First-principles data

r2SCAN run on InAl2N3 (space group Cc) finished: mean distance from the In site to its 4 nearest neighbours = 2.147 Å
PBEsol run on Cs2AuInH6 (space group Cm) finished: mean distance from the In site to its 4 nearest neighbours = 1.775 Å
r2SCAN+D3(BJ) run on In2S3 (space group C2/m) finished: mean distance from the In site to its 4 nearest neighbours = 2.471 Å
HSE06 run on AgZnInS3 (space group Cm) finished: mean distance from the In site to its 4 nearest neighbours = 2.476 Å